Simulation summary

## Ti4Mo2C3Sb3 (C2/c)
r²SCAN results
electrons per atom (filled shells, Ti 3d): 2.9
band centre from the Fermi level (filled shells, Ti 3d): -2.70 eV
electrons per atom (filled shells, Mo 4d): 5.2
band centre from the Fermi level (filled shells, Mo 4d): -3.37 eV
electrons per atom (filled shells, C 2p): 3.3
band centre from the Fermi level (filled shells, C 2p): -4.21 eV

## Y₃Zr₄ (P6₃/m, #176)
r²SCAN results
states at the Fermi level: 1.22 per eV per atom

## K3PdF6 (P21/c)
r²SCAN results
mean Bader charge (K): 0.90 e
mean Bader charge (Pd): 1.60 e
mean Bader charge (F): -0.72 e

## Na₂BaNpCl₈ (P2/m, #10)
r2SCAN+U results
band centre from the valence band top (filled shells, Cl 3p): -1.85 eV